Crystal & System & Method & Remark & Result \\
\hline
α-Ga2O3 (R-3c) doped with Ti on 3.12% of the Ga sites (1.3×10²¹ cm⁻³) & periodic array of neutral dopants, at the undoped r2SCAN lattice, site symmetry 1, no spin-orbit coupling & LAK on r2SCAN geometries & not checked against measurements; another form is close in energy, and other methods may prefer it & titanium character of the conduction band edge 0.6 %; conduction band edge spin splitting (minority minus majority) 0.006 eV \\
wurtzite AlN with Mg and Hf substituting for 25% and 25% of all cations, respectively, and confined to every second (0001) plane & stress-free, Al24Mg12Hf12N48 cell, lowest unconstrained path found for polarization reversal in 48 formula units & r2SCAN+rVV10 & - & volume per cation site (TS) 23.32 Å³; c/a ratio in the transition-state geometry 1.346; calculated bandgap energy (at the transition state) 2.49 eV \\
non-crystalline In-Ga oxide of metal composition In:Ga = 2:1 & In atom (bonded to 5 O and 1 H; to 5 O without the defect; 2.28 Å from the defect) at interstitial H (charge -1; as H on metal; nearest metals In at 1.9 Å, In at 2.0 Å, In at 2.3 Å, Ga at 3.2 Å and In at 3.3 Å) & DFT-r2SCAN & such values missed their lab check, which had only other elements; a learned potential made the glass; usually not the lowest form at this charge & ¹¹⁵In nuclear quadrupole coupling constant (C_Q) 341 MHz; EFG asymmetry parameter η 0.81 \\
monoclinic Ga2O3 & substitutional Mg on the Ga site neighboring substitutional Be on the Ga site, in its lowest form at each charge & DD-r2SCAN & the supercell may bias an open shell's anisotropy; not checked against measurements & lowest principal value of the defect elastic dipole, q = -1, Fermi energy at the valence-band maximum (expansion positive) -8.1 eV; second-largest principal value of the elastic dipole tensor P_ij at q = -1 with the Fermi level at the valence band edge (positive sign for expansion) -3.0 eV; highest principal component of the elastic dipole tensor, P_max (charge state -1, Fermi level at the valence band maximum, positive for expansion of the host) -0.6 eV \\